Zn3Se2Te [P3m1] | Stillinger-Weber (force field) | lowest Γ-point phonon frequency excluding acoustic modes (imaginary reported as negative): 33.59 cm-1
CaPd2AsP3 [Imm2], (001) plane strained biaxially by -1.2% | PET-OMat-S (machine-learned potential) | lowest Γ-point phonon frequency excluding acoustic modes (imaginary reported as negative): 11.85 cm-1
CoPt [Pmma] | MACE-MPA-0 (machine-learned potential) | lowest Γ-point phonon frequency excluding acoustic modes (imaginary reported as negative): 75.75 cm-1
NbV2Rh3 [P4/mmm] | GGA-PBEsol | lowest Γ-point phonon frequency excluding acoustic modes (imaginary reported as negative): 90.27 cm-1
BaCuZnAl [R3m] | HSE03 | lowest Γ-point phonon frequency excluding acoustic modes (imaginary reported as negative): 59.66 cm-1
Ge5SSe2Te2 [R3m], +2% biaxial strain parallel to (0001), zero out-of-plane strain | GGA-PBEsol | lowest Γ-point phonon frequency excluding acoustic modes (imaginary reported as negative): 25.70 cm-1
TaCu5 [P4/mmm] | EAM (force field) | lowest Γ-point phonon frequency excluding acoustic modes (imaginary reported as negative): 75.62 cm-1
HgAlSBr [P3m1] | PET-MAD-S 1.6+D3(BJ) (machine-learned potential) | lowest Γ-point phonon frequency excluding acoustic modes (imaginary reported as negative): 21.14 cm-1
antiperovskite Ca3SnO [Pm-3m] | GGA-PBEsol | lowest Γ-point phonon frequency excluding acoustic modes (imaginary reported as negative): 115.9 cm-1
Hf3W3Ge2Si [P-62m], keeping the Ti3W3Ge2Si lattice | HSE | lowest Γ-point phonon frequency excluding acoustic modes (imaginary reported as negative): 98.89 cm-1
NbVAu8 [Cmmm] | r²SCAN | lowest Γ-point phonon frequency excluding acoustic modes (imaginary reported as negative): 43.88 cm-1
Mo3S3Se2Te [P3m1], +0.8% uniaxial strain along [1-100] | r²SCAN+D3(BJ) | lowest Γ-point phonon frequency excluding acoustic modes (imaginary reported as negative): 21.18 cm-1